Q: What does r2SCAN meta-GGA give for HfFeGe (P-62m)?
A: The elastic constant (C11) is 247 GPa, the elastic constant (C12) is 85.7 GPa, the elastic constant (C13) is 113 GPa, the elastic constant (C33) is 195 GPa and the elastic constant (C44) is 123 GPa.

Q: What does r2SCAN meta-GGA give for Nb2W8Mo (C2/m)?
A: The elastic constant (C44) is 119 GPa, the elastic constant (C55) is 128 GPa, the elastic constant (C66) is 120 GPa, the elastic constant (C15) is -10.0 GPa, the elastic constant (C25) is -0.8 GPa and the elastic constant (C35) is 12.0 GPa.

Q: What does r2SCAN meta-GGA give for Ba2Ir2InSn3 (Cm)?
A: The elastic constant (C46) is -0.1 GPa.

Task: estimate the r2SCAN meta-GGA result for Ca2Pt7Ga12 (P-6).
Answer: elastic constant (C11) 175 GPa, elastic constant (C12) 88.9 GPa, elastic constant (C13) 97.8 GPa, elastic constant (C33) 187 GPa and elastic constant (C44) 40.7 GPa

Q: What does r2SCAN+rVV10 give for C36H34CoN2O6 (P-1)?
A: The elastic constant (C24) is -0.6 GPa, the elastic constant (C25) is 0.1 GPa, the elastic constant (C26) is 2.9 GPa, the elastic constant (C34) is 12.5 GPa, the elastic constant (C35) is 10.5 GPa and the elastic constant (C36) is 6.5 GPa.

Task: estimate the r2SCAN meta-GGA result for Cd2(SO4)(OH)2 (C2/c).
Answer: elastic constant (C11) 116 GPa, elastic constant (C12) 52.6 GPa, elastic constant (C13) 57.2 GPa, elastic constant (C22) 98.5 GPa, elastic constant (C23) 57.6 GPa and elastic constant (C33) 116 GPa

Q: What does r2SCAN+U give for FeB2O4 (P-1)?
A: The elastic constant (C11) is 443 GPa, the elastic constant (C12) is 114 GPa, the elastic constant (C13) is 133 GPa, the elastic constant (C22) is 283 GPa, the elastic constant (C23) is 117 GPa and the elastic constant (C33) is 232 GPa.

Q: What does r2SCAN meta-GGA give for BaRh2Ge4S6 (Pbca)?
A: The elastic constant (C44) is 34.7 GPa, the elastic constant (C55) is 42.0 GPa and the elastic constant (C66) is 37.4 GPa.